amorphous ternary oxide containing indium and zinc in a mole ratio of 1 to 5, Zn atom (neighbours O at 1.90, 1.90 and 1.92 Å; nearest metal Zn at 2.91 Å; 2.17 Å from the defect) at an O vacancy (charge +2; the missing O was bonded to 2 In and 2 Zn; nearest metals In at 1.8 Å, Zn at 2.2 Å, Zn at 2.5 Å, In at 2.9 Å and Zn at 3.2 Å) by HSE06 on r2SCAN geometries (remark: such values missed their lab check; a learned potential made the glass) => ⁶⁷Zn quadrupolar coupling constant C_Q 54.0 MHz, η_Q 0.29
polar Pca2₁ Hf₀.₅Zr₀.₅O₂ containing Sr on 9.38% of cation sites together with compensating O-site vacancies on 4.69% of O sites, no applied stress, random alloy modelled by one Zr₁₅Hf₁₄Sr₃O₆₁ SQS, single-domain, axis convention: 1 the longest axis, 3 parallel to P on the fluorite-referenced branch by r2SCAN+rVV10 (remark: not checked against measurements) => piezo coefficient d33 -3.4 pm/V, piezo coefficient d31 1.3 pm/V, piezo coefficient d32 -2.9 pm/V, piezo coefficient d15 4.9 pm/V, piezo coefficient d24 9.6 pm/V, d33,f piezo coefficient of a clamped thin film (c-axis direction) -3.89 pm/V
2H-WS2 (P63/mmc) with As on 6.25% of the S sites (2.3×10²¹ cm⁻³), bulk layered crystal, periodic array of neutral dopants, at the undoped r2SCAN+rVV10 lattice, no spin-orbit coupling by LAK on r2SCAN+rVV10 geometries (remark: the same calculation in HSE06 missed its lab check) => calculated energy gap change of the dopant-free host with an equal number of holes in a homogeneous neutralizing background 0.006 eV, optical effective mass of the undoped host with the same number of holes in a jellium background 0.857 m_e, unscreened ħω_p (undoped host, same hole concentration in jellium) 1.92 eV
fragmentation of gaseous SnCl₂(AsH₃)⁺ to SnCl(AsH₃)⁺ and a neutral Cl atom by ωB97M-V//ωB97X-D3(BJ) (remark: not checked against measurements) => dissociation energy at 0 K 1.65 eV
Cu₂O(100) surface bearing 5.6 bridging OH groups per nm², representing the native oxide of copper, reaction [C4H9O3P]H* + Ru(EtCp)2 → [C4H9O3P]Ru(EtCp)* + EtCpH (Ru(EtCp)2 = bis(ethylcyclopentadienyl)ruthenium) at a full inhibitor layer of butylphosphonic acid (bound by BuPO3H2 + OH* → PC4H10O3* + H2O; 5.6 per nm²), 1.43 nm² supercell by optB88-vdW//r2SCAN+rVV10 (remark: not checked against measurements; a surface atom is drawn up, over an unknown barrier; from a constrained structure, not a true saddle) => ΔE_TS (vs. separated reactants) 7.75 eV
amorphous HfO₂ surface with an OH density of 6.7 nm⁻², HfCl4 adsorbed on a full inhibitor layer of butylphosphonic acid (bound by BuPO3H2 + OH* → PC4H10O3* + H2O; 3.3 per nm²), 1.19 nm² supercell by r2SCAN+rVV10 (remark: it binds more strongly between the inhibitors; one patch of a glass that a learned potential made) => shortest Cl–H distance between the molecule and an inhibitor (Cl in the molecule, H in the inhibitor) 1.97 angstrom, shortest Hf–O distance between the molecule and an inhibitor (Hf in the molecule, O in the inhibitor) 2.03 angstrom, elevation of the precursor's Hf above the highest non-hydrogen atom of the undisturbed layer -1.0 angstrom, Q_Bader(adsorbate) -0.07 e
wz-GaN with a cation-site La concentration of 8.33%, (0001) film, -3% biaxial strain, one Ga₄₄La₄N₄₈ SQS by DFT-r2SCAN (remark: not checked against measurements) => longitudinal wave velocity along the c axis at constant electric displacement 7.67 km/s
W interstitial in a-Ta₄₀W₃₅Si₂₅, optimized from starting points in the largest free-volume pockets, avg. over sites by RPBE on r2SCAN geometries (remark: the same calculation in r2SCAN missed its lab check; a learned potential made the glass; some hops end in hardly any well; other atoms move most in some hops; the glass settled further at some sites; single hops understate the barrier to diffusion) => activation energy of the lowest-barrier elementary jump 1.19 eV, transition-state solution energy for the easiest hop, relative to bulk tungsten 2.58 eV
interstitial In in a-C:H (36 at.% H), q = +1, E_F = E_g/2 above the VBM, average of the lowest-energy sites of all cells by r2SCAN+rVV10 on r2SCAN geometries (remark: not checked against measurements; the glass is a bond-switching model) => solution energy relative to bulk In 1.69 eV, incorporation energy relative to an isolated In atom -0.95 eV
initially bare Cu(110), after adsorbing 5.6 H per nm², removal of one surface atom as CuH(g), 0.72 nm² cell by rev-vdW-DF2//r2SCAN+rVV10 (remark: not checked against measurements; an upper bound) => minimum removal energy over the sites sampled, any ligands coming from the surface 3.41 eV
Al₃Sc (space group Pm3̄m, #221), freestanding 3.07-nm-thick (111)-oriented thin film, slab of 13 atomic layers, ordered H adlayer (3.5 atoms/nm²) on the top surface by DFT-r2SCAN => N(E_F) per atom of the conductor 0.315 states/(eV atom)
amorphous In-Ga-Zn oxide (In:Ga:Zn = 2:1:1), Zn atom (bonded to 4 O; 2.15 Å from the defect) at an O vacancy holding one H (charge -1; as H on metal; the missing O was bonded to 1 Ga and 2 Zn; nearest metals Zn at 1.6 Å, Ga at 1.6 Å, Zn at 2.2 Å, Zn at 2.6 Å and In at 3.3 Å) by DFT-r2SCAN (remark: such values missed their lab check; a learned potential made the glass; the structure isn't a minimum in HSE06; it may ionize in a larger cell; metals trap two of the electrons, and in HSE06 such forms are almost never as stable as charge +1) => ⁶⁷Zn quadrupolar coupling constant C_Q -27.5 MHz, η_Q 0.46